FeScBa2O6 (#123), spin-parallel state; HSE06; total magnetic moment per atom: 0.4 Bohr magnetons per atom
cubic MnCaO3; SCAN+rVV10 (remark: not the ground state); total magnetic moment per atom: 0.6 Bohr magnetons per atom
AlNi5Co (#107); OFR2; total magnetic moment per atom: 0.6 Bohr magnetons per atom
AuEuTeF (#129); r2SCAN; total magnetic moment per atom: 1.7 Bohr magnetons per atom
MnCu2GeS4 (#121), biaxially strained by -1% in the (001) plane; HSE06; total magnetic moment per atom: 0.6 Bohr magnetons per atom
Zn4Pt5Co (#123); r2SCAN; total magnetic moment per atom: 0.3 Bohr magnetons per atom
Ga2Mn3NbC2 (#156), (11-20)-layered antiferromagnetic order; r2SCAN; total magnetic moment per atom: 0.0 Bohr magnetons per atom
Ni10Pd4CoFe (#12), +1% strain along [010], no Poisson relaxation; HSE06; total magnetic moment per atom: 0.9 Bohr magnetons per atom
Cs2KVBr6 (Fm-3m), spins alternating (001) planes; PBEsol; total magnetic moment per atom: 0.0 Bohr magnetons per atom
Ni2RhW (#123), at the lattice parameters of TaRhNi2; v2-sregTM; total magnetic moment per atom: 0.2 Bohr magnetons per atom
VNaCs2I6 (#164); MS0; total magnetic moment per atom: 0.2 Bohr magnetons per atom
FeSe (#194); HSE12s (remark: not the ground state); total magnetic moment per atom: 1.7 Bohr magnetons per atom
rutile NiF2; PBEsol (remark: not the ground state); total magnetic moment per atom: 0.7 Bohr magnetons per atom
ZnCo2Mn (#225); r2SCAN; total magnetic moment per atom: 1.5 Bohr magnetons per atom
Fe2YC6 (#191), at the lattice parameters of YFe2O6; r2SCAN; total magnetic moment per atom: 0.7 Bohr magnetons per atom
Ga2Pu (#191), under biaxial strain of +2.25% in the (11-20) plane, other dimensions fixed; LDA; total magnetic moment per atom: 1.8 Bohr magnetons per atom
VW3S2Se4Te2 (#156); HLE17; total magnetic moment per atom: 0.1 Bohr magnetons per atom
SnCoNi2 (#216); HISS; total magnetic moment per atom: 0.7 Bohr magnetons per atom
Cu3NiCo4 (#166), under 7.5 GPa pressure; LDA; total magnetic moment per atom: 0.8 Bohr magnetons per atom
MoMnSe3Te (#6); SOGGA; total magnetic moment per atom: 0.2 Bohr magnetons per atom
VMnPt4Al2 (P4mm), +1.5% shear strain between [100] and [001]; PBEsol; total magnetic moment per atom: 0.0 Bohr magnetons per atom
BaNdV2O5 (P4/mmm); MS-B86bl; total magnetic moment per atom: 0.7 Bohr magnetons per atom
WCo2Pt (I-4m2), spins alternating (100) planes; PBEsol; total magnetic moment per atom: 0.0 Bohr magnetons per atom
VCs2Br4I2 (#139); r2SCAN (remark: doubtful: the cells may be in different spin or electronic states, so their differences needn't come from the stated change); total magnetic moment per atom: 0.1 Bohr magnetons per atom